Calculated properties

Calculations on Fe_In point defect close to the interface of amorphous HfO2 on amorphous In2O3 (3.0 Å into the amorphous In2O3 from interface 1) with HSE06 (remark: one site in one model; shallow levels aren't counted; includes a wider rearrangement of the stack) yield a stable charge with the Fermi level at the VBM of amorphous In2O3 of 3 e and a stable charge with the Fermi level at the CBM of amorphous In2O3 of 0.00 e.